DFT results

1. Ba4Au3 (space group P-1): optPBE-vdW (remark: doubtful: it includes the strain energy of another functional's geometry) E<sub>f</sub> -0.71 eV per atom
2. Cd4SeS2Te (space group Cm): r2SCAN E<sub>f</sub> -0.70 eV per atom
3. LiTe<sub>2</sub>Ti (space group P-3m1): r2SCAN E<sub>f</sub> -0.99 eV per atom
4. Au<sub>2</sub>CuSc<sub>3</sub> (space group P-3m1): HSE06 (remark: doubtful: it includes the strain energy of another functional's geometry) E<sub>f</sub> -0.67 eV per atom
5. Cd<sub>5</sub>Se<sub>4</sub>Te (space group I-4): PBEsol E<sub>f</sub> -0.53 eV per atom
6. FeSi<sub>2</sub>Zr<sub>2</sub> (space group P4/mbm): optB88-vdW (remark: doubtful: it includes the strain energy of another functional's geometry) E<sub>f</sub> -0.69 eV per atom
7. CGa<sub>6</sub>Ti<sub>10</sub> (space group P-31m): r2SCAN E<sub>f</sub> -0.60 eV per atom
8. MnGe4Se5 (space group I4): SevenNet-l3i5 (machine-learned potential) E<sub>f</sub> -0.22 eV per atom
9. La<sub>2</sub>O<sub>6</sub>ScY (space group R3): LDA E<sub>f</sub> -3.77 eV per atom
10. NbCrN (space group P4/nmm): MS1 (remark: doubtful: it includes the strain energy of another functional's geometry) E<sub>f</sub> -0.71 eV per atom
11. C<sub>2</sub>GaGeV<sub>4</sub> (space group P-6m2): LDA (remark: doubtful: it includes the strain energy of another functional's geometry) E<sub>f</sub> -0.57 eV per atom
12. CdPd<sub>3</sub>Y<sub>3</sub>Zn<sub>2</sub> (space group Amm2): PET-MAD-S 1.6 (machine-learned potential) E<sub>f</sub> -0.77 eV per atom